Computed values

Compound	Symmetry	Method	E_f [eV atom⁻¹]
γ-Sr₂GeSe₄	-	r2SCAN+rVV10	-1.5
Fe3Ga4	C2/m	r2SCAN	-0.1
lanthanum magnesium gallium oxide (LaMgGa₃O₇)	Cmm2	r2SCAN	-2.5
intermetallic Sc₃Mn₂Ga₆	Pnma	r2SCAN	-0.5